At the HSE level, a Si dangling bond (backed by two Si and one Ge, a model of the Pb1 centre) with added O near the interface of SiO2 on Si0.75Ge0.25(001) strained to Si (1.0 Å into the Si0.75Ge0.25 from interface 1) (remark: one site in one model; a lower structure may be missing; the passivant also bonds to other atoms; its rebonding leaves an atom further out short of a bond; its depth differs with its charge; this method missed its lab check) shows a Fermi level position above the Si$_{0.75}$Ge$_{0.25}$ VBM where the stable charge state changes between 0 and -1 of 0.68 eV.